DFT results

At the optB88-vdW level, the tungsten aluminum sulfide WAlS$_4$ (Cmmm) shows an electronic DOS in a window of about ±0.4 eV centered on the Fermi energy of 0.552 states/eV per atom. According to WC, Ag3Te2 (P4mm) has an electronic DOS in a window of about ±0.2 eV centered on the Fermi energy of 0.497 states/eV per atom. According to DFT-r2SCAN, the scandium hafnium ruthenium silicide Sc$_2$HfRu$_3$Si$_3$ (Amm2) has an electronic DOS in a window of about ±0.2 eV centered on the Fermi energy of 0.345 states/eV per atom. According to DFT-r2SCAN, Be$_2$Cd$_2$S$_3$Se (R3m) (ε_[1-100] = -1%, uniaxial) has a calculated lowest direct band-gap energy E$_{dir}$ of 2.051 eV.